Calculated properties

Q: What does PET-MAD-S 1.6 (machine-learned potential) give for MgPb$_2$Zn$_3$S$_6$ (P4/mmm)?
A: The formation energy is -0.70 eV/atom.

Q: What does PBE+U give for Ba$_3$Ru$_2$CrO$_9$ (P6$_3$/mmc)?
A: The formation energy is -2.40 eV/atom.

Q: What does PET-OMat-S (machine-learned potential) give for Fe$_7$Co$_5$Ni$_2$ (P2/m)?
A: The formation energy is -0.02 eV/atom.

Task: estimate the LDA result for Ag3TaSb2O9 (P-3m1).
Answer: formation energy -1.45 eV/atom

Task: estimate the PBE+U result for GdCo$_4$C (P6/mmm).
Answer: formation energy -0.13 eV/atom

Q: What does GGA-PBE give for Ta6PtPd (P4/mmm)?
A: The formation energy is -0.19 eV/atom.

Q: What does GGA-PBE give for Pb$_2$SbVO$_6$ (Amm2)?
A: The formation energy is -1.60 eV/atom.

Task: estimate the GGA-PBE result for AuGaAl (F$\bar{4}$3m).
Answer: formation energy -0.33 eV/atom

Q: What does GGA-PBEsol give for zircon-type ScPO$_4$ (I4$_1$/amd)?
A: The formation energy is -3.03 eV/atom.

Q: What does GGA-PBEsol give for RbC8 (P6/mmm)?
A: The formation energy is -0.07 eV/atom.
When RbC8 (Fddd) is measured, the formation enthalpy is -11.6 kcal/mol (298 K).

Task: estimate the PBE+D3(BJ) result for BiSbS3 (C2/m).
Answer: formation energy -0.38 eV/atom

Q: What does PET-OMAD-S (machine-learned potential) give for GeCSi$_4$N$_8$ (R3m)?
A: The formation energy is -0.49 eV/atom.

Task: estimate the PBE+U result for KTlCrO$_3$ (Cmcm).
Answer: formation energy -1.66 eV/atom

Task: estimate the LDA result for ScPb$_2$NbO$_6$ (Amm2) (remark: doubtful: it includes the strain energy of another functional's geometry).
Answer: formation energy -2.62 eV/atom

Task: estimate the GGA-PBEsol result for Cd$_5$S$_4$Se (I$\bar{4}$m2).
Answer: formation energy -0.60 eV/atom

Q: What does GGA-PBEsol give for Ba2TiNbO6 (P4/mmm)?
A: The formation energy is -3.11 eV/atom.

Q: What does LDA give for Ge$_4$SSe$_3$ (Pmm2) (remark: doubtful: it includes the strain energy of another functional's geometry)?
A: The formation energy is -0.22 eV/atom.

Task: estimate the SevenNet-0 (machine-learned potential) result for KBiO$_2$ (R$\bar{3}$m).
Answer: formation energy -1.36 eV/atom

Q: What does r²SCAN give for Sr2TaTiO6 (Fm-3m) (remark: doubtful: it includes the strain energy of another functional's geometry)?
A: The formation energy is -3.38 eV/atom.

Task: estimate the GGA-PBE result for L21 TaRu$_2$Al.
Answer: formation energy -0.71 eV/atom

Task: estimate the GGA-PBE result for FeNiF4 (Cmmm).
Answer: formation energy -1.81 eV/atom

Task: estimate the MACE-MPA-0 (machine-learned potential) result for LuGaAl$_2$O$_6$ (R3).
Answer: formation energy -2.98 eV/atom

Q: What does LAK give for Mg3Cd4SeTe6 (Cm) (remark: doubtful: it includes the strain energy of another functional's geometry)?
A: The formation energy is -0.78 eV/atom.

Q: What does GGA-PBE give for Ag$_7$Mg (P$\bar{6}$m2)?
A: The formation energy is -0.08 eV/atom.

Q: What does r²SCAN+rVV10 give for Pb$_2$Si$_3$Ge$_5$ (R3m) (remark: doubtful: it includes the strain energy of another functional's geometry)?
A: The formation energy is 0.23 eV/atom.

Task: estimate the MACE-MPA-0 (machine-learned potential) result for TaMoIr$_3$Co$_3$ (Pm).
Answer: formation energy -0.30 eV/atom

Q: What does GGA-PBEsol give for NiCu2 (C2/m)?
A: The formation energy is 0.04 eV/atom.

Q: What does PET-MAD-S 1.6 (machine-learned potential) give for CuZr (Cmcm)?
A: The formation energy is -0.14 eV/atom.

Task: estimate the PW91 result for GaAlInP$_3$ (Cm) (remark: doubtful: it includes the strain energy of another functional's geometry).
Answer: formation energy -0.42 eV/atom

Q: What does GGA-PBEsol give for Pb$_2$CeWS$_6$ (P4/mmm)?
A: The formation energy is -0.47 eV/atom.

Task: estimate the GGA-PBE result for PbTiO$_2$S (P4/mmm).
Answer: formation energy -1.73 eV/atom

Task: estimate the GGA-PBEsol result for Ga$_3$Al$_2$P$_2$Sb$_3$ (Imm2).
Answer: formation energy -0.21 eV/atom